DFT results

crystal, system, method, remark, result
ZB gallium arsenide, "vacancy–Te complex (V_{Ga}–Te_{As}), charge -2, atom: Te with 3 Ga at 2.63 Å, part of the defect", HSE06 ΔSCF on r²SCAN geometries, "such values missed their lab check, which had only other elements; one k-point can split like atoms by about 0.3 eV", Te 3d binding energy minus that of tellurium substituting for arsenic in charge state +1 -1.18 eV
sphalerite-type cadmium telluride, "Ge substituting for Cd (Ge_{Cd}), charge 0, atom: Te with 3 Cd at 2.84 Å and 1 Ge at 2.89 Å, 2.9 Å from the defect", r²SCAN ΔSCF, "such values missed their lab check, which had only other elements", "Te 3d core-level shift relative to the perfect crystal -0.11 eV; Te 3d BE shift due to initial-state effects, relative to the perfect lattice 0.04 eV; final-state contribution to the Te 3d core-level shift relative to the perfect crystal -0.15 eV"